At the PET-OMat-S (machine-learned potential) level, RuIrNi₄Al₂C (P4mm, No. 99) (SL with (m, n) = (1, 1)) shows a formation enthalpy of -0.32 eV/atom.
At the RPA@r2SCAN level, NiPdSi (P4/nmm, No. 129) shows a formation enthalpy of -0.59 eV/atom.